| Crystal | Space group | System | Functional | Remark | Result |
|---|---|---|---|---|---|
| LuIr2 | Fd-3m | r2SCAN structure | PBEsol + Boltzmann transport with a constant mean free path | not checked against measurements | three-axis average of the transverse orbital MR at a field-mean free path product of 100 T nm 4.8 %; three-axis average of the transverse orbital MR at a field-mean free path product of 1000 T nm 90 %; longitudinal Lorentz-force magnetoresistance Δρ/ρ_0 (three-axis mean, B × mean free path = 100 T nm) 1.4 %; longitudinal Lorentz-force magnetoresistance Δρ/ρ_0 (three-axis mean, B × mean free path = 1000 T nm) 20 % |
| gas-phase reaction TaEt5 → TaHEt4 + C2H4 | - | - | CCSD(T)//PBE0-D3(BJ) | not checked against measurements | ΔrH(298 K) 103.5 kJ mol⁻¹ |
| reaction [Si(C₂H₄NO₂)(OH)₃] + C₂H₅NO₂ ⇌ [Si(C₂H₄NO₂)₂(OH)₂] + H₂O in aqueous solution | - | ligand, in any protonation state: glycinate | PBE0-D3(BJ)/SMD//B3LYP-D4 with 12 explicit outer waters | not checked against measurements, and ωB97M-V/SMD's mean absolute error on binding constants is 1.8 log units | decadic logarithm of K_eq at 25 °C 1.0 |
| W((CH3)3CN)2(N(CH3)2) adsorbed on W(110) | - | - | r2SCAN+rVV10//rev-vdW-DF2 | the same calculation in rev-vdW-DF2 missed its lab check | E_f (vs. W(s), CH₄(g), NH₃(g), H₂(g)) 4.73 eV |
| 4H-silicon carbide | - | Li_Si defect, on the 2a site with 4 C neighbours at a mean 1.88 Å | r2SCAN with HSE06 band edges | the host's gap may be too narrow | (−/0) charge transition level above the VBM 1.29 eV; (−/0) charge transition level below the CBM 1.84 eV; (2−/−) charge transition level above the VBM 1.74 eV; (2−/−) charge transition level below the CBM 1.40 eV |
| one Cs atom on free-standing monolayer h-BN with a single B vacancy | - | where it lands | r2SCAN+rVV10 | this method missed its lab check | distance of the atom from the monolayer mid-plane 2.67 Å |
| bare AlN(10-10) | - | band of the Mo-O stretch of O bonded to Mo (one mode per cell) at the reacting site after the step MoO2Cl2 → MoO2Cl* + Cl*, 0.9 nm² cell | r2SCAN+rVV10 | the product may have lower forms | harmonic vibrational frequency 1023 1/cm |
| m-ZrO₂ (-111) slab in vacuum (P21/c, 6 cation layers) | - | bare, doped with 1 Al for Zr and 1 interstitial H per 44 Å² cell, dopants in the middle layers | r2SCAN+rVV10 | not checked against measurements | average effective coordination number (ECN) of aluminum atoms 5.7; average Al bond length 1.944 Å; mean Bader charge q_B of aluminum 2.52 e; closest Al···H contact distance 2.24 Å; average change in host bond vectors far from the dopant sites 0.05 Å |
| V_O in an Mo(110)/a-Al₂O₃/Mo(110) stack with 6.2 extra O atoms per nm² | - | 3.7 Å from the electrode's outer plane at interface 1, in the amorphous Al2O3, at a site bonded to 3 Al, 8.9×10¹³ per cm² | HSE | one site in one model; includes a wider rearrangement of the stack; not checked against measurements | defect formation energy at the electrode Fermi level, referenced to O₂ molecules 6.80 eV; E_scav(O), this site → interstitial in the electrode interior (negative = exothermic) 6.11 eV; E(O moved to nearer interface) − E(O at this site) 2.33 eV |
| HfSiO₄/Si(001) stack | - | O atom (bonded to 1 Si at 1.64 Å and 2 Hf at 2.09 to 2.31 Å; 1.0 Å into the amorphous HfSiO4 from the interface) in a stack | r2SCAN ΔSCF on HSE06 geometries | atoms' shifts narrowly missed their lab check; one small model of the interface | ΔBE(O 1s) vs. the amorphous HfSiO₄ interior mean -0.14 eV |
| HfCl4 adsorbed on fluorinated β-Ga2O3(010), with 2.9 terminal F and 8.7 bridging F per nm² | - | coverage 0.73 per nm², reacted: split into HfCl3 (on F and Ga) and Cl (on Ga), 1 Hf-Cl bond opened | ωB97M-V//r2SCAN+rVV10 | not checked against measurements; the surface is metastable, as it has a lower form; other products may be lower | E_ads for reactive adsorption from the gas phase (negative if exothermic) -2.51 eV |
| amorphous mixed oxide of indium, gallium and zinc in the atomic proportions 3:1:1 | - | In atom (with a share of the trapped electrons; neighbours O at 2.08, 2.26, 2.30 and 2.30 Å; nearest metal Zn at 2.89 Å; 1.92 Å from the defect) at an O vacancy (charge 0; the missing O was bonded to 2 In and 1 Zn; nearest metals In at 1.7 Å, Zn at 1.8 Å, In at 1.9 Å, In at 3.3 Å and Zn at 3.3 Å) | r²SCAN | such values missed their lab check, which had only other elements; a learned potential made the glass; it may ionize in a larger cell; includes a lasting rearrangement of the glass | nuclear quadrupole interaction constant C_Q(¹¹⁵In) -354 MHz; η_Q 0.53 |
| N dangling bond (backed by two Si) near the interface of Si₃N₄ on the polar faces of Al₀.₂₅Ga₀.₇₅N | - | 5.5 Å into the amorphous Si3N4 from interface 1, the metal face, (0001), of Al0.25Ga0.75N against Si3N4, total charge 0, reaction: N• + H2 → N-H + H | r²SCAN | one path at one site in one model; the released atom ends up bonded, not free; the start is hardly a minimum; not checked against measurements | initial-state energy on the reaction path, measured from the bare neutral dangling bond and isolated H₂ 1.11 eV |
| GaEt3 adsorbed on bare Ru(0001) | - | coverage 0.99 per nm², reacted: split into GaC2H5 (on Ru) and 2 × C2H5 (on Ru), 2 Ga-C bonds opened | r2SCAN+rVV10 | this method missed its lab check; other products may be lower | E_ads for reactive adsorption from the gas phase (negative if exothermic) -3.59 eV |
| isolated Cu⁰–As⁰ atom pair | - | lowest electronic state found, head-on collision, by centre-of-mass energy | scalar-relativistic MP2 | not checked against measurements | r_min at 1 eV 1.692 Å; r_min at 3 eV 1.606 Å; r_min at 10 eV 1.439 Å; r_min at 30 eV 1.236 Å; r_min at 100 eV 0.997 Å; r_min at 300 eV 0.792 Å |
| a-Si₃N₄ with 4.3 NH₂/nm² and 4.3 NH/nm² | - | C atom (bonded to 3 H and C) of intact adsorbed MeCHO, coverage 0.86 per nm² | r2SCAN on r2SCAN+rVV10 geometries | one small patch, and a learned potential made the glass; the surface is metastable, as it has a lower form; at best metastable, as a reacted form is lower | ground-state q_Bader(C) -0.04 e; Bader charge on C in the core-hole state, including the charge of the hole -1.11 e; number of electrons gained by the adsorbate on core-hole formation from Bader analysis, which overestimates the charge transfer 0.24 |